amorphous In-Zn oxide (In:Zn = 5:1), metal with a share of the trapped electrons at interstitial H (charge -1; with two electrons trapped on metals) by LAK on r2SCAN geometries (remark: such values missed their lab check, which had only other elements; a learned potential made the glass; most sites may ionize in a larger cell; some sites aren't minima in HSE06; most sites include a lasting rearrangement of the glass; most sites are probably less stable than at charge +1) → mean absolute nuclear quadrupole coupling constant C_Q of indium-115 across the 14 sites with 5 bonded oxygen neighbours 244 MHz
HfO₂/SiO₂ on strained Si₀.₇₅Ge₀.₂₅(001) with the in-plane lattice constant of Si, Si atom (bonded to 1 H at 1.47 Å, 2 Si at 2.34 to 2.35 Å and 1 Ge at 2.38 Å; bonded to the added H; 4.6 Å into the Si0.75Ge0.25 from the Si0.75Ge0.25/SiO2 interface at the channel's upper face) at a Si vacancy with added 4 H (charge 0; 3.0 Å into the Si0.75Ge0.25 from the Si0.75Ge0.25/SiO2 interface at the channel's upper face) in a stack by HSE06 hybrid DFT (remark: one small model of the interface; the alloy is an ordered stand-in) → IAO-derived net atomic charge q(Si) in the ground state 0.13 e
the gas-phase protolysis ScCp2Cl + CH3OH → Sc(CH3O)CpCl + CpH by ωB97X-D3(BJ) → first reactant's reacting Sc–C bond length 2.44 Å, Mayer bond order of the reacting Sc-C bond in the first reactant 1.82, Sc partial charge in the first reactant (Hirshfeld scheme) 0.44 e, r(H-O) for the reacting bond of reactant 2 0.96 Å, Mayer bond order of the reacting H-O bond in the second reactant 0.98
amorphous In-Ga-Zn oxide (In:Ga:Zn = 2:1:3), O atom (bonded to 1 In, 1 Ga and 1 Zn; 3.03 Å from the defect) at an O vacancy (charge +2; the missing O was bonded to 1 In, 1 Ga and 2 Zn; nearest metals Zn at 2.2 Å, Ga at 2.3 Å, Zn at 2.4 Å, In at 2.6 Å and Zn at 3.4 Å) by r2SCAN meta-GGA (remark: not checked against measurements; a learned potential made the glass; without the cell's charged background, about 0.2 eV higher per unit of positive charge; with the core hole its sign may differ) → O 1s BE shift (initial state only) vs. mean O BE of the defect-free film 0.27 eV, initial-state O 1s core-level binding energy shift relative to the same atom in the defect-free structure 0.54 eV